Computed values

crystal	symmetry	case	method	remark	result	expt.
Zn2InAl3O8	Cm	neutral Al vacancy (site 2 of 3), 28-atom cell, from the pure elements	DFT (PBEsol)	doubtful: it includes the strain energy of another functional's geometry	formation energy 11.19 eV	-
diamond cubic silicon	Fd-3m, no. 227	-	HSE06@PBE	-	calculated bandgap energy 1.16 eV	band gap 1.1 eV (bulk)
phenacite-type germanium nitride	-	Ga_{Ge} defect, site fraction 1/12	r2SCAN meta-GGA	-	net magnetic moment of the simulation cell (spin only) 1 μB; largest local spin magnetic moment μ_spin 0.235 μB	-
rock-salt vanadium carbide	-	(001) surface, 16.5 Å thick film	WC	-	workfunction 4.31 eV	VC (Fm-3m): work function 3.85 eV (298 K)
Ge3Si3N8	R3	-	HSEsol	-	calculated maximum gap around the Fermi energy 4.751 eV; calculated highest occupied to lowest unoccupied eigenvalue gap 4.751 eV	-
HfTiV2O8	Pm	-	SevenNet-l3i5 (machine-learned potential)	-	GH 22.82 GPa; Hill Young's modulus EH 63.58 GPa; Γ-point frequency of the computational cell's topmost phonon branch 887.5 cm^-1; enthalpy of mixing ΔH_mix from the P21/m end members TiVO4 and HfVO4 5.985 meV/atom	-
calcium fluoride (CaF2)	Pmc21, no. 26	(010) surface, 16.7 Å thick film	r2SCAN meta-GGA	-	surface energy 0.79 J m⁻²	CaF2 (phase not stated): surface energy 0.45 J/m² (78 K)
CsCl-type CsH	Pm-3m	(110) surface, 8.2 Å film	HSEsol	-	calculated bandgap energy 2.69 eV	CsH (Fm-3m): band gap 4.4 eV (at zero pressure)
Cs2Mg2Br3I3	Pm, no. 6	-	DFT (PBEsol)	-	length of lattice vector a 7.830 angstrom; cell parameter along the b axis 6.707 angstrom; lattice parameter c 7.870 angstrom; angle β between the conventional lattice vectors a and c 118.8 °	-
LuNbO4	P2/c	(001) surface, 5.2 Å film	SevenNet-l3i5 (machine-learned potential)	-	surface energy 0.74 J m⁻²	-
TaNbMo2Al12	Pmmm, no. 47	neutral V_{Al} defect (site 3 of 6), 32-atom simulation cell, with respect to the elemental phases	PET-OMAD-S (machine-learned potential)	-	formation energy 1.54 eV	-
Hf2SiGeO8	P-1	-	PBE0	doubtful: it includes the strain energy of another functional's geometry	enthalpy of mixing ΔH_mix from the C2/m end members Hf3GeO8 and Si3GeO8 71.96 meV/atom	-
Mg7ZnO8	P2/m, no. 10	Li_{Mg} defect (site 3 of 5), doped with 7.14% lithium	DFT (PBEsol)	doubtful: the moment doesn't fit the electron count, so bands are partly filled on this k-mesh	net magnetic moment of the simulation cell (spin only) 0.877 μB; largest local spin magnetic moment μ_spin 0.111 μB	-
CsRbSnI6	F-43m, no. 216	Nb_{Sn} defect, site fraction 1/4	DFT (PBE)	doubtful	net magnetic moment of the simulation cell (spin only) 0.366 μB; largest local spin magnetic moment μ_spin 0.185 μB	-
GeSi4C5	P3m1	Sb substituting for Ge, 1 in 4	TPSS	doubtful: it includes the strain energy of another functional's geometry	substitutional energy 3.23 eV	-
Mg2Zn3O5	Imm2, no. 44	Cu_{Mg} defect, site fraction 1/6	r2SCAN meta-GGA	-	net magnetic moment of the simulation cell (spin only) 1 μB; largest local spin magnetic moment μ_spin 0.653 μB	-